rev-vdW-DF2 run on an adlayer of atomic O on Al-terminated D023-ZrAl3(110), 1.47 nm² cell (remark: not checked against measurements; the surface itself rearranges; lies above a mixture of thinner and denser layers in rev-vdW-DF2) finished: average formation energy per adsorbate at a coverage of 8.2 nm⁻², relative to gas-phase O2 = -4.38 eV, average formation energy per adsorbate at a coverage of 12.2 nm⁻², relative to gas-phase O2 = -4.41 eV, average formation energy per adsorbate at a coverage of 16.3 nm⁻², relative to gas-phase O2 = -4.47 eV
rev-vdW-DF2 run on an adlayer of CHC on Al-terminated Ni2Al3(10-11), 1.21 nm² cell (remark: not checked against measurements) finished: adlayer formation energy per adsorbate at 0.8/nm², with gaseous CH4 and H2 as reference states = 2.69 eV, adlayer formation energy per adsorbate at 1.7/nm², with gaseous CH4 and H2 as reference states = 2.71 eV, adlayer formation energy per adsorbate at 3.3/nm², with gaseous CH4 and H2 as reference states = 2.87 eV, adlayer formation energy per adsorbate at 4.1/nm², with gaseous CH4 and H2 as reference states = 2.91 eV, adlayer formation energy per adsorbate at 5.8/nm², with gaseous CH4 and H2 as reference states = 3.20 eV, adlayer formation energy per adsorbate at 6.6/nm², with gaseous CH4 and H2 as reference states = 3.29 eV
optB88-vdW//rev-vdW-DF2 run on an adlayer of acac on Al/Cu-terminated η2-CuAl(001) (axes b < c < a), 1.48 nm² cell, acac: acetylacetonate (remark: not checked against measurements; may be far too high, as forms that rebuild the surface were set aside) finished: adsorbate formation energy, averaged over all adsorbates at 4.7/nm², with respect to CH4(g), H2O(g) and H2(g) = 3.73 eV
RPBE//rev-vdW-DF2 run on oxygen adatom layer on the aluminum-terminated NiAl(100) surface, slab area 1.0 × 10⁻¹⁴ cm² per cell (remark: not checked against measurements; lies above a mixture of thinner and denser layers in rev-vdW-DF2) finished: average formation energy per adsorbate at a coverage of 4.0 nm⁻², relative to gas-phase O2 = -3.73 eV
r²SCAN+rVV10//rev-vdW-DF2 run on layer of atomically adsorbed F on θ-CuAl2(101) terminated by both Al and Cu, slab area 1.41 × 10⁻¹⁴ cm² per cell (remark: not checked against measurements; the surface itself rearranges; at best metastable in rev-vdW-DF2; may be far too high, as forms that rebuild the surface were set aside) finished: average formation energy per adsorbate at a coverage of 12.8 nm⁻², relative to gas-phase F2 = -4.48 eV
RPBE//rev-vdW-DF2 run on atomic fluorine overlayer on the iridium (100) surface, slab area 1.19 × 10⁻¹⁴ cm² per cell finished: average formation energy per adsorbate at a coverage of 0.8 nm⁻², relative to gas-phase F2 = -2.38 eV, average formation energy per adsorbate at a coverage of 2.5 nm⁻², relative to gas-phase F2 = -2.40 eV, average formation energy per adsorbate at a coverage of 5.0 nm⁻², relative to gas-phase F2 = -2.37 eV, average formation energy per adsorbate at a coverage of 7.6 nm⁻², relative to gas-phase F2 = -2.32 eV, average formation energy per adsorbate at a coverage of 10.1 nm⁻², relative to gas-phase F2 = -2.21 eV, average formation energy per adsorbate at a coverage of 13.4 nm⁻², relative to gas-phase F2 = -2.16 eV